Computed values

formula; case; method; remark; s-electron gain inside the atomic sphere vs. the same atom with no defect
non-crystalline In–Ga–Zn oxide with [In]:[Ga]:[Zn] = 2:1:2; "In atom (with a share of the trapped electrons; neighbours O at 2.14, 2.15, 2.20 and 2.34 Å; nearest metal Ga at 2.69 Å; 1.87 Å from the defect) at an O vacancy with one H 3.2 Å away (charge -1; as H on metal; the missing O was bonded to 1 In, 1 Ga and 2 Zn; the metals nearest to the vacant site are Ga at 1.5 Å, In at 1.9 Å, Zn at 2.2 Å, In at 3.0 Å and In at 3.6 Å)"; r2SCAN; "a learned potential made the glass; metals trap two of the electrons, and in HSE06 such forms are almost never as stable as charge +1"; 0.10
non-crystalline In–Ga–Zn oxide with [In]:[Ga]:[Zn] = 10:1:1; "In atom (with a share of the trapped electrons; neighbours O at 2.14, 2.20, 2.22 and 2.35 Å; nearest metal In at 2.92 Å; 1.78 Å from the defect) at an O vacancy with one H 2.1 Å away (charge -1; as H on metal; the missing O was bonded to 3 In and 1 Zn; the metals nearest to the vacant site are In at 1.6 Å, In at 1.8 Å, Zn at 2.4 Å, In at 2.8 Å and In at 3.5 Å)"; r2SCAN; "a learned potential made the glass; it may ionize in a larger cell; metals trap two of the electrons, and in HSE06 such forms are almost never as stable as charge +1"; 0.10
amorphous Ga-Zn oxide (Ga:Zn = 1:5); "Zn atom (with a share of the trapped electrons; neighbours O at 1.96, 1.97 and 2.04 Å; nearest metal Zn at 2.51 Å; 1.63 Å from the defect) at an O vacancy (charge 0; the missing O was bonded to 1 Ga and 3 Zn; nearest metals Zn at 1.5 Å, Zn at 1.6 Å, Zn at 1.6 Å, Ga at 2.6 Å and Zn at 3.2 Å)"; r2SCAN; a learned potential made the glass; 0.05
amorphous In-Ga-Zn oxide (In:Ga:Zn = 2:1:3); "In atom (with a share of the trapped electrons; neighbours O at 2.15, 2.22, 2.23 and 2.39 Å; nearest metal Zn at 2.69 Å; 3.71 Å from the defect) at an O vacancy (charge 0; the missing O was bonded to 3 In and 1 Zn; nearest metals In at 2.2 Å, In at 2.3 Å, Zn at 2.4 Å, Zn at 3.2 Å and Zn at 3.2 Å)"; r2SCAN; "a learned potential made the glass; it may ionize in a larger cell; includes a lasting rearrangement of the glass"; 0.18